With r²SCAN, we obtain for an O atom (bonded to 1 Ga and 2 Zn; 2.41 Å from the defect) at an O vacancy with one H 2.4 Å away (charge -1; as H on metal; the missing O was bonded to 1 Ga and 2 Zn; the metals nearest to the vacant site are Ga at 1.4 Å, Zn at 1.6 Å, Zn at 1.7 Å, Ga at 3.3 Å and Ga at 3.4 Å) in a-GaZnO (Ga:Zn = 1:1) (remark: such values missed their lab check; a learned potential made the glass; metals trap two of the electrons) a ¹⁷O QCC (C_Q) of 4.36 MHz and an asymmetry ηQ of the quadrupole coupling tensor of 0.89.
With HSE06 on r2SCAN geometries, we obtain for an O atom (bonded to 3 Ga; 2.84 Å from the defect) at an O vacancy (charge +2; the missing O was bonded to 1 In and 2 Ga; nearest metals Ga at 2.1 Å, In at 2.3 Å, Ga at 2.4 Å, Ga at 3.0 Å and In at 3.5 Å) in a-InGaO (In:Ga = 1:1) (remark: such values missed their lab check; a learned potential made the glass) a ¹⁷O QCC (C_Q) of 5.23 MHz.
With r²SCAN, we obtain for an O atom (bonded to 2 In and 2 Ga; to 1 In and 2 Ga without the defect; 3.80 Å from the defect) at interstitial H (charge -1; as a hydroxyl; nearest metals Ga at 2.5 Å, Ga at 2.6 Å, In at 2.6 Å, Ga at 2.8 Å and In at 2.8 Å) in a-InGaO (In:Ga = 1:2) (remark: such values missed their lab check; a learned potential made the glass; metals trap two of the electrons, and in HSE06 such forms are almost never as stable as charge +1; includes a lasting rearrangement of the glass) a ¹⁷O QCC (C_Q) of -2.69 MHz and an asymmetry ηQ of the quadrupole coupling tensor of 0.65.
Calculations on an O atom (bonded to 3 Ga; 2.91 Å from the defect) at an O vacancy (charge +2; the missing O was bonded to 3 Ga; nearest metals Ga at 2.1 Å, Ga at 2.1 Å, Ga at 2.2 Å, Ga at 3.1 Å and Ga at 3.1 Å) in amorphous Ga2O3 with LAK on r2SCAN geometries (remark: such values missed their lab check; a learned potential made the glass) yield a ¹⁷O QCC (C_Q) of 5.12 MHz.
Calculations on an O atom (bonded to 1 In, 1 Ga and 2 Zn; to 2 In, 1 Ga and 2 Zn without the defect; 2.71 Å from the defect) at interstitial H (charge -1; as a hydroxyl; nearest metals Ga at 2.4 Å, Zn at 2.5 Å, In at 2.6 Å, In at 2.8 Å and In at 2.9 Å) in amorphous InGaZnO_x (In/Ga/Zn molar ratio 3/1/1) with HSE06 on r2SCAN geometries (remark: such values missed their lab check; a learned potential made the glass; it may ionize in a larger cell; metals trap two of the electrons, and in HSE06 such forms are almost never as stable as charge +1; includes a lasting rearrangement of the glass) yield a ¹⁷O QCC (C_Q) of 2.50 MHz.
With r2SCAN with semicore states, we obtain for an O atom (bonded to 1 In and 2 Ga at 1.84 to 2.20 Å) in amorphous InGaZnO_x (In/Ga/Zn molar ratio 2/1/2) (sample 5, generated by quenching, no defect introduced) (remark: such values missed their lab check; a learned potential made the glass) a ¹⁷O QCC (C_Q) of 5.51 MHz.
Calculations on an O atom (bonded to 2 Ga at 1.78 to 1.80 Å) in amorphous In-Ga-Zn oxide (In:Ga:Zn = 1:4:1) (defect-free, quenched sample 6) with LAK on r2SCAN geometries (remark: such values missed their lab check; a learned potential made the glass) yield a ¹⁷O QCC (C_Q) of -4.90 MHz.
Calculations on an O atom (bonded to 3 In; 2.77 Å from the defect) at interstitial H (charge -1; as a hydroxyl; nearest metals In at 2.5 Å, In at 2.7 Å, In at 2.9 Å, In at 2.9 Å and In at 3.1 Å) in glassy In₂O₃ with LAK on r2SCAN geometries (remark: such values missed their lab check; a learned potential made the glass; the structure isn't a minimum in HSE06; it may ionize in a larger cell; metals trap two of the electrons, and in HSE06 such forms are almost never as stable as charge +1) yield a ¹⁷O QCC (C_Q) of 5.01 MHz.
With LAK on r2SCAN geometries, we obtain for an O atom (bonded to 2 In and 1 Zn; to 2 In and 2 Zn without the defect; 2.78 Å from the defect) at interstitial H (charge -1; as a hydroxyl; nearest metals Ga at 2.4 Å, In at 2.5 Å, Ga at 2.5 Å, Zn at 2.6 Å and Zn at 2.6 Å) in amorphous InGaZnO_x (In/Ga/Zn molar ratio 5/1/6) (remark: such values missed their lab check; a learned potential made the glass; it may ionize in a larger cell; metals trap two of the electrons, and in HSE06 such forms are almost never as stable as charge +1; includes a lasting rearrangement of the glass) a ¹⁷O QCC (C_Q) of 4.56 MHz.
With LAK on r2SCAN geometries, we obtain for an O atom (bonded to 2 Ga and 1 Zn; 2.35 Å from the defect) at interstitial H (charge -1; as H on metal; nearest metals Ga at 1.6 Å, Ga at 2.6 Å, Ga at 2.7 Å, Ga at 2.8 Å and Zn at 2.9 Å) in a-GaZnO (Ga:Zn = 5:1) (remark: such values missed their lab check; a learned potential made the glass; usually not the lowest form at this charge) a ¹⁷O QCC (C_Q) of 4.75 MHz.
With HSE06 on r2SCAN geometries, we obtain for an O atom (bonded to 1 In and 3 Zn; 2.91 Å from the defect) at an O vacancy (charge +2; the missing O was bonded to 1 In and 3 Zn; nearest metals Zn at 2.0 Å, Zn at 2.2 Å, Zn at 2.5 Å, In at 2.6 Å and In at 3.3 Å) in a-InZnO (In:Zn = 1:5) (remark: such values missed their lab check; a learned potential made the glass) a ¹⁷O QCC (C_Q) of 2.53 MHz.
With LAK on r2SCAN geometries, we obtain for an O atom (bonded to 2 In, 1 Ga and 1 Zn; 2.91 Å from the defect) at interstitial H (charge -1; as H on metal; nearest metals Ga at 1.9 Å, In at 1.9 Å, Ga at 3.0 Å, Ga at 3.2 Å and Ga at 3.3 Å) in amorphous InGaZnO_x (In/Ga/Zn molar ratio 2/3/1) (remark: such values missed their lab check; a learned potential made the glass; usually not the lowest form at this charge) a ¹⁷O QCC (C_Q) of 5.47 MHz.
With LAK on r2SCAN geometries, we obtain for an O atom (bonded to 3 Ga at 1.84 to 1.87 Å) in a-InGaO (In:Ga = 1:5) (sample 6, generated by quenching, no defect introduced) (remark: such values missed their lab check; a learned potential made the glass) a ¹⁷O QCC (C_Q) of 4.53 MHz.
Calculations on an O atom (bonded to 2 Ga and 1 Zn; 2.90 Å from the defect) at an O vacancy (charge +2; the missing O was bonded to 2 Ga and 1 Zn; nearest metals Ga at 2.1 Å, Zn at 2.1 Å, Ga at 2.5 Å, Zn at 2.8 Å and Ga at 3.1 Å) in amorphous Ga-Zn oxide (Ga:Zn = 2:1) with LAK on r2SCAN geometries (remark: such values missed their lab check; a learned potential made the glass; includes a lasting rearrangement of the glass) yield a ¹⁷O QCC (C_Q) of 3.83 MHz.
With HSE06 on r2SCAN geometries, we obtain for an O atom (bonded to 3 In and 1 Zn; 3.30 Å from the defect) at an O vacancy holding one H (charge -1; as H on metal; the missing O was bonded to 2 In and 1 Zn; nearest metals In at 1.8 Å, In at 1.9 Å, Zn at 2.2 Å, Ga at 2.8 Å and Ga at 3.0 Å) in glassy InGaZnO₄ (remark: such values missed their lab check; a learned potential made the glass; the structure isn't a minimum in HSE06; it may ionize in a larger cell; metals trap two of the electrons, and in HSE06 such forms are almost never as stable as charge +1) a ¹⁷O QCC (C_Q) of 2.13 MHz.
With HSE06 on r2SCAN geometries, we obtain for an O atom (bonded to 3 In; 2.87 Å from the defect) at an O vacancy with one H 2.8 Å away (charge -1; as H on metal; the missing O was bonded to 2 In and 2 Ga; the metals nearest to the vacant site are In at 1.8 Å, Ga at 1.9 Å, In at 2.2 Å, Ga at 2.5 Å and Ga at 3.6 Å) in a-InGaO (In:Ga = 2:1) (remark: such values missed their lab check; a learned potential made the glass; metals trap two of the electrons, and in HSE06 such forms are almost never as stable as charge +1; includes a lasting rearrangement of the glass) a ¹⁷O QCC (C_Q) of 5.10 MHz.
Calculations on an O atom (bonded to 4 In at 2.03 to 2.50 Å) in amorphous In-Ga-Zn oxide (In:Ga:Zn = 10:1:1) (defect-free, quenched sample 6) with r2SCAN with semicore states (remark: such values missed their lab check; a learned potential made the glass) yield a ¹⁷O QCC (C_Q) of -2.88 MHz.
With HSE06 on r2SCAN geometries, we obtain for an O atom (bonded to 1 In, 1 Ga and 2 Zn; 2.93 Å from the defect) at an O vacancy holding one H (charge -1; as H on metal; the missing O was bonded to 1 In, 1 Ga and 2 Zn; nearest metals Ga at 1.9 Å, Zn at 2.1 Å, In at 2.4 Å, Zn at 2.6 Å and In at 3.3 Å) in amorphous In-Ga-Zn oxide (In:Ga:Zn = 1:1:4) (remark: such values missed their lab check; a learned potential made the glass; it may ionize in a larger cell; metals trap two of the electrons, and in HSE06 such forms are almost never as stable as charge +1) a ¹⁷O QCC (C_Q) of -2.55 MHz.
Calculations on an O atom (bonded to 3 In and 1 Zn at 2.09 to 2.38 Å) in amorphous In-Zn oxide (In:Zn = 2:1) (defect-free, quenched sample 7) with LAK on r2SCAN geometries (remark: such values missed their lab check; a learned potential made the glass) yield a ¹⁷O QCC (C_Q) of 3.59 MHz.
Calculations on an O atom (bonded to 3 In and 1 Ga; 2.86 Å from the defect) at an O vacancy holding one H (charge +1; as H on metal; the missing O was bonded to 3 In and 1 Ga; nearest metals In at 2.1 Å, In at 2.3 Å, In at 2.3 Å, Ga at 2.4 Å and Ga at 3.7 Å) in amorphous InGaZnO_x (In/Ga/Zn molar ratio 3/2/1) with HSE06 on r2SCAN geometries (remark: such values missed their lab check; a learned potential made the glass) yield a ¹⁷O QCC (C_Q) of -1.64 MHz.
With LAK on r2SCAN geometries, we obtain for an O atom (bonded to 2 In and 2 Zn; 3.76 Å from the defect) at interstitial H (charge +1; as a hydroxyl; nearest metals Zn at 2.3 Å, Zn at 2.4 Å, In at 2.6 Å, In at 2.8 Å and In at 2.9 Å) in a-InZnO (In:Zn = 1:3) (remark: such values missed their lab check; a learned potential made the glass; the sign means little, as η is near 1) a ¹⁷O QCC (C_Q) of 2.44 MHz.
With r2SCAN with semicore states, we obtain for an O atom (bonded to 1 In and 2 Ga at 1.84 to 2.18 Å) in amorphous InGaZnO_x (In/Ga/Zn molar ratio 1/3/2) (sample 8, generated by quenching, no defect introduced) (remark: such values missed their lab check; a learned potential made the glass) a ¹⁷O QCC (C_Q) of 4.65 MHz.
With HSE06 on r2SCAN geometries, we obtain for an O atom (bonded to 4 In; 2.92 Å from the defect) at an O vacancy (charge +2; the missing O was bonded to 3 In and 1 Ga; nearest metals In at 2.2 Å, In at 2.3 Å, Ga at 2.4 Å, In at 2.5 Å and In at 3.3 Å) in amorphous InGaZnO_x (In/Ga/Zn molar ratio 2/1/1) (remark: such values missed their lab check; a learned potential made the glass) a ¹⁷O QCC (C_Q) of 2.98 MHz.
Calculations on an O atom (bonded to 1 In and 3 Zn; to 2 In and 2 Zn without the defect; 3.09 Å from the defect) at an O vacancy (charge 0; the missing O was bonded to 1 Ga and 3 Zn; nearest metals Ga at 1.6 Å, Zn at 1.7 Å, Zn at 1.9 Å, Zn at 2.4 Å and Zn at 3.4 Å) in amorphous In-Ga-Zn oxide (In:Ga:Zn = 2:1:3) with r²SCAN (remark: such values missed their lab check; a learned potential made the glass) yield a ¹⁷O QCC (C_Q) of 2.17 MHz and an asymmetry ηQ of the quadrupole coupling tensor of 0.46.
Calculations on an O atom (bonded to 2 In and 1 Ga; 3.51 Å from the defect) at an O vacancy with one H 3.7 Å away (charge -1; as H on metal; the missing O was bonded to 2 In and 1 Ga; the metals nearest to the vacant site are In at 2.0 Å, In at 2.0 Å, In at 3.4 Å, In at 3.4 Å and In at 3.5 Å) in a-InGaO (In:Ga = 3:1) with LAK on r2SCAN geometries (remark: such values missed their lab check; a learned potential made the glass; metals trap two of the electrons, and in HSE06 such forms are almost never as stable as charge +1) yield a ¹⁷O QCC (C_Q) of 4.59 MHz.
Calculations on an O atom (bonded to 1 In, 1 Ga and 2 Zn; 3.22 Å from the defect) at an O vacancy holding two H (charge +2; as one H on metal and a hydroxyl; the missing O was bonded to 2 In and 2 Zn; nearest metals Zn at 1.9 Å, In at 2.2 Å, In at 2.5 Å, Zn at 2.6 Å and Ga at 3.3 Å) in amorphous InGaZnO_x (In/Ga/Zn molar ratio 1/1/2) with HSE06 on r2SCAN geometries (remark: such values missed their lab check; a learned potential made the glass) yield a ¹⁷O QCC (C_Q) of 2.04 MHz.
With r²SCAN, we obtain for an O atom (bonded to 3 In and 1 Zn; 3.88 Å from the defect) at an O vacancy holding two H (charge 0; as two H on metals; the missing O was bonded to 2 In and 1 Zn; nearest metals Zn at 1.9 Å, In at 2.2 Å, In at 2.4 Å, Zn at 3.2 Å and In at 3.4 Å) in a-InZnO (In:Zn = 5:1) (remark: such values missed their lab check; a learned potential made the glass; the structure isn't a minimum in HSE06) a ¹⁷O QCC (C_Q) of 1.66 MHz and an asymmetry ηQ of the quadrupole coupling tensor of 0.55.
Calculations on an O atom (bonded to 1 In, 2 Ga and 1 Zn at 1.88 to 2.18 Å) in amorphous InGaZnO_x (In/Ga/Zn molar ratio 1/2/1) (sample 8, generated by quenching, no defect introduced) with r2SCAN with semicore states (remark: such values missed their lab check; a learned potential made the glass) yield a ¹⁷O QCC (C_Q) of 3.67 MHz.